r²SCAN+rVV10 predicts that a surface Ta atom (bonded to 4 N, and to O and C of the adsorbate; 0.5 Å below the adsorbate-free surface's top heavy atom; one of 2 alike) beside intact adsorbed CO2 on distorted, bare (100) slab of cubic TaN (coverage 0.65 per nm²) (remark: the thin slab distorts; the surface is metastable, as it has a lower form; a bond of the surface opens) has a shortest Ta–N bond length of 2.23 Å, a length of the longest tantalum–nitrogen bond of 2.34 Å, an interatomic distance of the Ta-O bond (substrate to adsorbate) of 1.97 Å and an interatomic distance of the Ta-C bond (substrate to adsorbate) of 2.27 Å.